At the PBEsol level, Ag1 Al6 Cu2 Ni1 (space group Cm) (remark: without LO-TO splitting) shows a highest zone-center phonon frequency of 381 cm⁻¹.
According to r²SCAN, La2 O6 Sc1 Y1 (space group P-6m2) has a hole mass (harmonic mean over directions) of 1.592 m_e and an energy of mixing from LaScO3 and LaYO3 in the P-6m2 structure of 15.57 meV/atom.
At the r²SCAN level, Ba1 O3 Sn1 (010) (space group C2/c) (10.4-Å-thick slab) shows an ionization potential of 4.4 eV. Measurements on Ba1 O3 Sn1 (Pm-3m) find an ionisation energy of 7.01 eV.
According to BEEF-vdW, C4 In2 Pb1 Sn1 Ta8 (space group Imm2) has a density of states within about 0.4 eV of the Fermi level of 0.459 states/eV per atom.
At the optB88-vdW level, Al4 Ir2 Mn1 (0001) (space group R-3m) (13.4-Å-thick slab) (remark: doubtful: it includes the strain energy of another functional's geometry) shows a surface energy of 1.8 J/m².
According to TM, N substituting for C (N_C) (site 1 of 2) in C3 Ga1 Ta4 (space group P6_3/mmc) (16.7% N doping) has a density of states within about 0.4 eV of the Fermi level of 0.316 states/eV per atom.
According to PBEsol, Cd2 Mg1 Se3 (10-10) (space group P-3m1) (10.3-Å-thick slab) has an electron affinity of 4.6 eV.
At the PBEsol level, Ge1 Nb2 Ta3 (space group Cmmm) shows a formation energy of -0.1 eV per atom.
At the TM level, MoIr2Rh (space group Cmcm) shows a density of states within about 0.4 eV of the Fermi level of 0.698 states/eV per atom.
At the r2SCAN+D3(BJ) level, an atomically thin sheet of Al1 In1 Se3 (space group R3m) (2L) (remark: doubtful: the gap is so narrow that the bands may be crossed or inverted) shows a calculated smallest direct gap of 0.061 eV.
According to WC, Ag1 Au1 Na2 Pb2 Se4 (space group P-1) (remark: doubtful: it includes the strain energy of another functional's geometry) has a formation energy of -0.5 eV per atom.
At the rVV10 level, Mo3 S7 Te1 Ti1 (space group P3m1) shows a density of states within about 0.4 eV of the Fermi level of 0.253 states/eV per atom, a spin polarisation near the Fermi level of 19.55 % and a largest spin moment on one atom of 0.417 μB.
At the PET-OMat-S (machine-learned potential) level, Ag4 As3 Sb1 Se8 (space group R-3m) shows a bulk modulus of 61 GPa.
At the r²SCAN level, a neutral Li vacancy defect (Vac_Li) in Li1 Rb1 Se1 (space group P4/nmm) (24 atoms/cell) shows a calculated widest gap near the Fermi level of 3.039 eV and a calculated gap between filled and empty levels of 0.000 eV.
At the r²SCAN level, a neutral O vacancy defect (Vac_O) (site 2 of 4) in Cu3 Ga4 In1 O8 (space group Pmm2) (32 atoms/cell) shows a mean outward shift of the defect site's first shell of neighbours of -0.040 Å and a largest shift of a host atom of 0.152 Å.
According to MS-PBEl, C substituting for S (C_S) in B1 CdS (substituted fraction x = 1/16) (remark: doubtful) has a net spin moment of the cell of 2 μB and a largest spin moment on one atom of 0.512 μB.
According to PBEsol, a (100) film of Ni2AuZn (about 8 Å thick (on the ordered crystal's own axes), with Pt for the outermost Au) (remark: doubtful) has a net magnetic moment of 0.1 μB per atom.
At the LDA level, Cd4 S3 Se2 Zn1 (space group C2) shows a calculated band gap of 0.8 eV.
According to LDA, the (110) surface of B2 TiRu (space group Pm-3m) (6.5 Å film) has a density of states within about 0.2 eV of the Fermi level of 0.774 states/eV per atom.
At the PBEsol level, Fe2 Mn1 Ni1 (space group P3m1) shows a net magnetic moment of 0.3 μB per atom.
At the PBEsol level, a neutral Pd vacancy defect (Vac_Pd) (site 3 of 4) in Ca1 Pd9 Zr2 (space group P4/mmm) (24-atom supercell, referenced to the pure elements) shows a formation energy of 2.2 eV.
At the PET-MAD-S 1.6 (machine-learned potential) level, the neutral W self-interstitial (W_i) in 2H-WTe2 (24-atom supercell, Te-rich conditions) (remark: doubtful: it includes the strain energy of another functional's geometry) shows a formation energy of 3.2 eV.
According to vdW-DF-cx, Zn substituting for Al (Zn_Al) in chalcopyrite LiAlTe2 (substituted fraction x = 1/10) has a calculated widest gap near the Fermi level of 2.433 eV and a calculated gap between filled and empty levels of 0.000 eV.
At the rVV10 level, Si substituting for Te (Si_Te) in hexagonal GaTe (6.25% Si doping) shows a density of states within about 0.4 eV of the Fermi level of 0.108 states/eV per atom.
At the PBEsol level, Pd substituting for Ir (Pd_Ir) (site 1 of 3) in Ag1 Cu1 Ir3 Ru5 (space group P3m1) (11.1% Pd doping) shows a lattice constant a of 2.698 Å, a lattice constant c of 21.88 Å, a mean distance from the doped site to its 12 nearest neighbours of 2.696 Å and a change in volume per atom of 0.086 %.
At the LDA level, a neutral S interstitial in Y5S7 (space group C2/m) (36-atom cell) shows a density of states within about 0.4 eV of the Fermi level of 0.094 states/eV per atom.
At the r2SCAN+D3(BJ) level, a neutral Zr-on-Hf antisite (Zr_Hf) (site 3 of 3) in Hf3 S6 Se2 Zr1 (space group P3m1) (36-atom supercell, referenced to the pure elements) shows a formation energy of 0.0 eV.
At the AM05 level, Cu substituting for Li (Cu_Li) in Li1 Pd2 (space group Fd-3m) (substituted fraction x = 1/8) (remark: doubtful: it includes the strain energy of another functional's geometry) shows a substitution energy of 1.6 eV.
At the r2SCAN+rVV10 level, a neutral Cl vacancy defect (Vac_Cl) (site 2 of 3) in Cl3 N3 Ti1 (space group P-1) (28 atoms/cell) shows a net spin moment of the cell of 1 μB and a largest spin moment on one atom of 0.535 μB.
At the PBEsol+DMFT level, vanadium substituting for W in monoclinic WP2 (substituted fraction x = 1/12) shows a largest lasting moment of a d shell in the paramagnet of 0.248 μB and a largest instantaneous moment of a d shell of 1.808 μB.
According to HSE06, Al4 Pd1 Y5 (110) (space group P4/mmm) (7.5-Å-thick slab) has a density of states within about 0.2 eV of the Fermi level of 0.768 states/eV per atom.
According to HSE06, Al1 Hf4 Ni1 (101) (space group P4/mcc) (4.1-Å-thick slab) (remark: doubtful: it includes the strain energy of another functional's geometry) has a surface energy of 1.9 J/m².